Computed values

RPBE//rev-vdW-DF2 gives SiBrI on the Mo/Si-terminated (110) surface of tetragonal MoSi2 (remark: the same calculation in rev-vdW-DF2 missed its lab check; some starts fell apart, so it may be short-lived) a formation energy relative to HBr(g), SiH4(g), HI(g) and H2(g) of -2.18 eV.

RPBE//rev-vdW-DF2 predicts that the reaction Pt(CH2CHCH2)* + H* → Pt* + CH3CHCH2* on Pt(111) (remark: the saddle is only one stage's, and another may be higher; DFT didn't follow the whole path) has a barrier height from the separately adsorbed reactants of 1.04 eV.

r2SCAN+rVV10//rev-vdW-DF2 gives the reaction HfH(cyclo[CCHCHCHCH])Cp(NH)* → HfH(cyclo[CCHCHCHCH])(Cp)* + NH* on Hf/N-terminated HfN(100) (remark: the same calculation in rev-vdW-DF2 missed its lab check) an energy barrier for the surface reaction from the adsorbed initial state of 1.66 eV.

harmonic transition-state theory on r2SCAN+rVV10//rev-vdW-DF2 predicts that the loss of one O atom from adsorbed MoOCl3 to the Mo(110) surface, leaving MoCl3* and O*, at a silicon precoverage of 10.7 atoms per nm² (simulation cell of 1.12 nm² in the surface plane) (remark: the same calculation in rev-vdW-DF2 missed its lab check on clean surfaces' barriers; the surface itself rearranges; only an estimate, as no saddle converged; may be too fast, as any rise to the separated fragments isn't counted) has a base-10 logarithm of the forward reaction rate constant in s⁻¹ at 200 °C of 12.8, a base-10 logarithm of the forward reaction rate constant in s⁻¹ at 300 °C of 12.7, a base-10 logarithm of the forward reaction rate constant in s⁻¹ at 400 °C of 12.7 and a log10 of the fraction of gas-phase collisions with the surface that lead to reaction at 300 °C of 0.0.

DFT-HSE06 gives the Sr_La–Al_La pair in hexagonal La2O3 in P-3m1 (charge 0, spin 1/2, about C1 symmetry, nucleus: Sr with 6 O at 2.39 to 2.81 Å, part of the defect, 5.46 Å from the atom with the most spin) (remark: a lower, rearranged state exists; the isotropic part lacks core polarization) a ⁸⁷Sr Fermi contact constant a of 0.23 MHz and a dipolar hyperfine coupling constant T of ⁸⁷Sr (A∥ = a_iso + 2T) of -0.06 MHz.

DFT-HSE06 predicts that As on Ga's site near the interface of HfO2 on GaAs(110) (7.1 Å into the GaAs from interface 2, the lower (110) face of GaAs against HfO2, at a site bonded to 4 As) (remark: one site in one model; this method missed its lab check) has a thermodynamic transition level ε(+1/0) relative to the valence band maximum of amorphous HfO2 of 3.94 eV and a trap depth below the conduction band of amorphous HfO2, +1/0 transition of 1.61 eV.

LAK on r2SCAN geometries gives an H atom (of a hydroxyl; nearest O at 0.991 and 1.75 Å; its O has In at 2.16 Å (which has 6 O), In at 2.27 Å (6 O), In at 2.32 Å (6 O)) at interstitial H (charge -1; as a hydroxyl; nearest metals In at 2.5 Å, In at 2.7 Å, In at 2.7 Å, In at 2.7 Å and In at 2.8 Å) in indium gallium oxide (amorphous, 2 In per 1 Ga) (remark: such values missed their lab check, which had only other elements; a learned potential made the glass; metals trap two of the electrons, and in HSE06 such forms are almost never as stable as charge +1; includes a lasting rearrangement of the glass) a quadrupolar coupling C_Q(²H) of 0.210 MHz and an EFG asymmetry parameter η of 0.07.

optB88-vdW//rev-vdW-DF2 predicts that the dissociation of adsorbed Al(CH3)2Cl into adsorbed Al(CH3)2 and Cl on the C-covered, Al-terminated Al3Ta(110) surface (8.6 C nm⁻²) (simulation cell of 1.4 nm² in the surface plane) (remark: this method puts whole depositions too far uphill; the surface itself rearranges; an adsorbed state may be short-lived; it may split as it lands; the layer rearranges into a higher form than its reference, and a lower one may exist; the layer rearranges into a lower form than its reference; the layer has a lower arrangement that the search missed; may include a further rebuilding of the surface) has a reaction energy relative to isolated adsorbed species, without coadsorbate interactions of -0.57 eV.